| compound | symmetry | method | BR (300 K, PBEsol) [GPa] |
|---|---|---|---|
| CaGeSe₂ | Pm, no. 6 | PBEsol, Reuss's bound at 300 K | 41.3 |